the Si adatom on Ir/Si-terminated MnP-type IrSi(010), ideal cut; r²SCAN + transition-state theory with r²SCAN vibrations (remark: this method missed its lab check on pure metals' adatoms; the perfect crystal would probably distort at 0 K; this ideal face wouldn't be stable in equilibrium; the crystal distorts easily, so it may depend on the cell; may not be converged with the cell's size); log10 of the surface mass-transport diffusivity δD in cm³/s at 100 °C (along [100], stoichiometric crystal) -31.8; log10 of the surface mass-transport diffusivity δD in cm³/s at 300 °C (along [100], stoichiometric crystal) -24.3; log10 of the surface mass-transport diffusivity δD in cm³/s at 400 °C (along [100], stoichiometric crystal) -22.3
Ni adatom on Ni/Si-terminated fluorite NiSi2(110), surface reconstruction not considered; RPBE + transition-state theory with r²SCAN vibrations (remark: the same calculation in r2SCAN missed its lab check on pure metals' adatoms; which defect holds an off-stoichiometry is unsure; this ideal face wouldn't be stable in equilibrium); log10 of the surface mass-transport diffusivity δD in cm³/s at 100 °C (along [-110], stoichiometric crystal) -37.2; log10 of the surface mass-transport diffusivity δD in cm³/s at 300 °C (along [-110], stoichiometric crystal) -27.1; log10 of the surface mass-transport diffusivity δD in cm³/s at 400 °C (along [-110], stoichiometric crystal) -24.4